{"compound": "Cu8Ga7BO16", "space_group": "P1, No. 1", "method": "r2SCAN", "magnetic moment [μB/atom]": 0.00}
{"compound": "Au8Sc7RhS16", "space_group": "R-3m, No. 166", "method": "r²SCANh", "calculated band gap [eV]": 1.90}
{"compound": "Mg6Ge2Si", "space_group": "Immm, No. 71", "system": "(1 0 0) surface", "method": "r2SCAN", "remark": "on (100), next to Mg and Si", "barrier to splitting gaseous H2 in r2SCAN [eV]": 0.59, "transition-state energy for splitting H2 in r2SCAN [eV]": 0.59, "energy of H2's fragments side by side in r2SCAN [eV]": -0.45}
{"compound": "Cd3BeTe4", "space_group": "I-42m, No. 121", "method": "G0W0 with spin-orbit coupling", "calculated band gap [eV]": 2.09}
{"compound": "BiAsTe3", "space_group": "P21/m, No. 11", "system": "vanadium substituting for As", "method": "the study of a defect (r²SCAN+rVV10, against HSE06's band edges)", "defect's formation energy in mid-gap, under the growth that favours it [eV]": 0.31, "defect's formation energy in mid-gap on its cheapest site, under the growth that favours it [eV]": 0.31}
{"compound": "SrMg6In4", "space_group": "P-6m2, No. 187", "method": "r²SCAN+rVV10", "bulk modulus [GPa]": 43}
{"compound": "PbAs2O6", "space_group": "P-31m", "method": "r²SCAN+rVV10, averaged at 300 K", "mean hole mass [mₑ]": 0.64}
{"compound": "SrO2", "space_group": "I4/mmm", "method": "r2SCAN", "shear modulus [GPa]": 49, "Young's modulus [GPa]": 124}